Calculated properties

When the (110) surface plane of Pt₂Ni₅Ga₂ (No. 12) (6.8 Å slab) is calculated with PBEsol, the density of states N(E) averaged over approximately EF ± 0.2 eV is 1.449 states/eV per atom.

We ran HSE06 on RuPdGa2 (Fm-3m) and found that its density of states N(E) averaged over approximately EF ± 0.2 eV is 0.334 states/eV per atom and its mean Fermi speed is 5.606 10⁵ m/s.

When the (112̄0) surface plane of Ni₂CuIn₂ (No. 156) (4.2 Å slab) is calculated with r2SCAN+rVV10, the density of states N(E) averaged over approximately EF ± 0.2 eV is 0.656 states/eV per atom.

When the (010) surface plane of Mn₆Co₅Ge (No. 65) (6.0 Å slab) is calculated with PBEsol, the density of states N(E) averaged over approximately EF ± 0.2 eV is 1.097 states/eV per atom, the spin polarisation near the Fermi level is 2.82 % and the largest atomic spin magnetic moment is 3.227 Bohr magnetons.

When the (100) surface plane of Pt₅Al (No. 12) (22.9 Å slab) is calculated with HISS, the density of states N(E) averaged over approximately EF ± 0.2 eV is 0.517 states/eV per atom.

We ran r2SCAN on the (100) surface plane of PtNi₈ (No. 139) (11.2 Å slab) and found that its density of states N(E) averaged over approximately EF ± 0.2 eV is 1.076 states/eV per atom, its spin polarisation near the Fermi level is -70.98 % and its largest atomic spin magnetic moment is 0.972 Bohr magnetons.

When KSr₂RuO₅ (No. 71) is calculated with PBEsol (remark: not the ground state), the density of states N(E) averaged over approximately EF ± 0.2 eV is 0.344 states/eV per atom, the spin polarisation near the Fermi level is 7.19 % and the largest atomic spin magnetic moment is 1.242 Bohr magnetons.

When the (100) surface plane of La₂Pt₂In (No. 127) (7.8 Å slab) is calculated with MS0 (remark: doubtful), the density of states N(E) averaged over approximately EF ± 0.2 eV is 0.632 states/eV per atom.